formula  symmetry  case  functional  remark  calculated bandgap energy [eV]  observed
barium nickel tetrafluoride  Cmc2_1  -0.75% uniaxial deformation along [100]  LAK  -  3.09  -
Ti3SnS8  P-4m2  at 20 GPa  hybrid DFT (HSE06)  doubtful: the step to a band edge, which was taken from another method's bands, may not hold here  0.57  -
Y3Pd4  R-3  -  AM05  -  0.00  -
TaWAl4  Cmmm  on the lattice of TaWSi4  DFT (PBEsol)  -  0.00  -
Mg1 Se2 Zn1  P6_3mc  -  PBE0@PBE  -  3.54  -
α-beryllium sulphate  -  -  DFT (PBE)  -  7.15  -
vanadia  Pmm2  fixed Ta2O5 cell  DFT (r2SCAN)  -  0.00  unstrained V2O5 (Pmmn): band gap = 2.24 eV (single crystal)
α-ThSi2-type lanthanum disilicide  -  sheared by +4.5% between the [110] and [001] axes  DFT (PBE)  -  0.00  unstrained LaSi2 (tetragonal, I41/amd): band gap = 0 eV (a metal, no gap)